baddeleyite (ZrO₂), Nᵢ, charge -1, on the O site with 3 Zr at 2.05 to 2.16 Å, atom: Zr with 1 N at 2.11 Å and 7 O at 2.12 to 2.32 Å, 2.1 Å from the defect
functional: HSE06 ΔSCF on r2SCAN geometries
remark: such values missed their lab check, which had only other elements
Zr 3d core-electron binding energy shift (ΔCEBE) relative to the pristine lattice: -0.58 eV

ordered Hf₀.₅Zr₀.₅O₂ (space group No. 7), Sr_Hf, polar orthorhombic phase, Hf and Zr in alternate (001) planes, charge -2, atom: Zr with 7 O at 1.99 to 2.36 Å, 3.7 Å from the defect
functional: r2SCAN ΔSCF
remark: such values missed their lab check, which had only other elements
Zr 3d core-electron binding energy shift (ΔCEBE) relative to the pristine lattice: -0.50 eV
Zr 3d BE shift due to initial-state effects, relative to the perfect lattice: -0.53 eV
screening contribution to the Zr 3d binding-energy shift with respect to the pristine crystal: 0.03 eV